Simulation summary

orthorhombic Pd₅Au₂Cu in Pbam, neutral palladium on the copper site (PdCu), 32-atom supercell by GGA-PBEsol -> density of states within about 0.4 eV of the Fermi level 1.159 states/eV per atom
trigonal RbAg₃Se₂ in P3̄m1 by SG4 -> hole mass (harmonic mean over directions) 0.522 m_e, shear modulus (Hill average) 7.41 GPa, Young's modulus (Hill average) 18.12 GPa, elastic constant C11 34.16 GPa, elastic constant C12 12.01 GPa, elastic constant C13 7.68 GPa
InCrS₃, nanosheet by HSEsol -> electron affinity 4.81 eV
(100)-oriented orthorhombic CoPTe surface in Pca2₁, thickness t = 11.6 Å by GGA-PBEsol -> work function 4.70 eV
(010)-oriented monoclinic Mn₂Ag₂AlS₆ surface in C2/m, thickness t = 5.1 Å by HSE -> magnetic moment 0.64 μB per atom
(112̄0)-oriented rhombohedral RuCo₃Cu surface in R3m, thickness t = 5.1 Å by GGA-PBEsol -> surface energy 2.64 J/m²
rhombohedral TiCoSi₄ in R3̄m, aluminum incorporated on the silicon sublattice (AlSi) (6-fold site), substitution level 1/16 by DFT-LDA (remark: doubtful: it includes the strain energy of another functional's geometry) -> substitution energy 0.16 eV
CaZrIr2 in P4/mmm by r2SCAN+SOC -> formation energy -0.70 eV per atom
PbCd3SeS3 in Cm by HSE -> volume 27.4 Å³ per atom
TiPdNiAl in F-43m, neutral Ti-on-Ni antisite, 32-atom cell, from the pure elements by PET-OMat-S (machine-learned potential) -> formation energy 0.91 eV
monoclinic Ca₃Ti₅SbO₁₂ in Cm, two solute atoms near each other by PET-OMAD-S (machine-learned potential) -> interaction energy of the pair (negative for attraction) -0.903 eV
orthorhombic Al₅As₃Sb₂ in Imm2 by PET-MAD-S 1.6 (machine-learned potential) -> lowest optical phonon at the zone centre (negative if imaginary) 59.60 cm⁻¹
(100)-oriented tetragonal Ga₅PAs₂Sb₂ surface in I4̄m2, thickness t = 4.1 Å by HSE -> mean distance to the nearest neighbour 2.417 Å, distance between the film's outermost nuclei 4.941 Å, shortest distance between two atoms 2.278 Å
MgAl2O4 in Cmcm by RS-DDH -> theoretical widest gap near the Fermi level 8.601 eV, theoretical gap between filled and empty levels 8.601 eV
(010)-oriented monoclinic BaO₆Br₂ surface in C2/c, thickness t = 8.1 Å by r²SCAN -> mean distance to the nearest neighbour 1.774 Å, distance between the film's outermost nuclei 6.655 Å, shortest distance between two atoms 1.625 Å
trigonal NbV₂Sn₂S₁₀ in P3̄m1 by r2SCAN+D3(BJ) -> lattice constant a 3.467 Å, lattice constant c 29.00 Å
rhombohedral Pb₂AsI in R3m, tin incorporated on the arsenic sublattice (SnAs), substitution level 1/7 by r2SCAN+SOC (remark: doubtful: it includes the strain energy of another functional's geometry) -> substitution energy 0.80 eV
Ta2WN3 in P3, Sb substituting for W, 1 in 6 by r²SCAN (remark: doubtful) -> substitution energy 3.29 eV
(112̄0)-oriented hexagonal WMo₂CrN₄ surface in P6̄m2, thickness t = 5.6 Å by HSE03+SOC (remark: doubtful: it includes the strain energy of another functional's geometry) -> surface energy 2.41 J/m²
tetragonal zirconium monosulfide in P4/nmm, magnesium incorporated on the zirconium sublattice (MgZr), Mg doping level: 12.5% by HSE12s -> density of states within about 0.4 eV of the Fermi level 0.420 states/eV per atom
cubic perovskite strontium metasilicate, sulfur incorporated on the oxygen sublattice (SO), substitution level 1/24 by r²SCAN -> substitution energy 5.51 eV
(110)-oriented cubic CuTeSe surface in P2₁3, thickness t = 8.9 Å by DFT-LDA -> density of states within about 0.2 eV of the Fermi level 0.520 states/eV per atom
Hg5SeTe4 in I-4 by GGA-PBEsol -> volume 33.3 Å³ per atom
monoclinic BaCdTiSe₄ in P2₁/m by PET-OMat-S+D3(BJ) (machine-learned potential) -> formation energy -1.12 eV per atom